With PBEsol, we obtain for orthorhombic In3 La1 Mg1 Pt1 in Pmma (-3% equibiaxial strain in (001)) a V/N of 22 Å^3/atom.

Calculations on orthorhombic Hg2 Mg1 Te5 Zn2 in Imm2 with PET-OMat-S (machine-learned potential) yield a V/N of 33 Å^3/atom.